Q: What does hybrid DFT (HSE06) give for Cs3RbCu2P2 in Pm?
A: The calculated band gap is 1.50 eV.

Task: estimate the PET-OMat-S (machine-learned potential) result for wurtzite indium antimonide in #186 (under uniaxial strain of +0.75% in the [0001] direction).
Answer: energy relative to the unstrained cell 0.447 meV/atom and uniaxial stress, positive in tension 0.520 GPa

Q: What does PET-MAD-S 1.6+D3(BJ) (machine-learned potential) give for ScInN2 in #160 (-1% equibiaxial strain in (0001))?
A: The lowest optical phonon at the zone centre (negative if imaginary) is 101.5 cm⁻¹, the mean lattice thermal conductivity at 300 K is 64.98 W/(m K), the lattice thermal conductivity across the c axis at 300 K is 75.50 W/(m K), the lattice thermal conductivity along the c axis at 300 K is 43.95 W/(m K) and the mean lattice thermal conductivity at 300 K with a single isotope of each element is 65.31 W/(m K).

Q: What does HISS+SOC give for SnHg2ZnTe4 in P-4m2?
A: The calculated band gap is 0.42 eV.

Q: What does DFT (r2SCAN) give for PbYAgS2Se in Cmcm?
A: The calculated band gap is 1.50 eV.

Q: What does r2SCAN+D4 give for RbNa2H3 in #71?
A: The volume is 18.1 Å³ per atom.

Task: estimate the hybrid DFT (HSE06) result for BaSrCuZn in R3m.
Answer: density of states within about 0.2 eV of the Fermi level 0.677 states/eV per atom

Task: estimate the DFT (r2SCAN) result for Y3GaSe2 in #71 (+2% equibiaxial strain in (001)).
Answer: lowest optical phonon at the zone centre (negative if imaginary) 93.85 cm⁻¹